First-principles data

- GaN(0001), with three Cl for every four top Ga atoms, top Ga atom (originally bonded to 3 N and 2 Cl) carrying 1 C2H5 (the surface has 1 Cl fewer), 1.05 nm² cell: r2SCAN+rVV10 (remark: the polar slab has an unscreened field) Bader charge of the Ga atom 1.49 e, total Bader charge of the ligands -0.33 e, outward displacement of the Ga atom 0.15 Å, length of the Ga atom's shortest bond to the surface 1.99 Å, number of the Ga atom's remaining bonds to the surface 3